Task: estimate the DD-RSH-CAM result for an Ag dopant on an Al site (AgAl) in Al4Sb3As (P-43m) (ordered phase of the alloy).
Answer: nearest-neighbor Ag-As distance (charge state 0) 2.55 Å, displacement of Ag from the lattice site in charge state 0 0.16 Å, nearest-neighbor Ag-As distance (charge state -1) 2.56 Å, displacement of Ag from the lattice site in charge state -1 0.13 Å, nearest-neighbor Ag-As distance (charge state -2) 2.57 Å and displacement of Ag from the lattice site in charge state -2 0.10 Å